Q: What does DFT-r2SCAN give for pekovite (SrSi2B2O8)?
A: The F_vib(50 K) is 107 meV/atom, the F_vib(100 K) is 106 meV/atom, the F_vib(200 K) is 100 meV/atom, the F_vib(298 K) is 90 meV/atom, the F_vib(600 K) is 29 meV/atom and the F_vib(1000 K) is -100 meV/atom.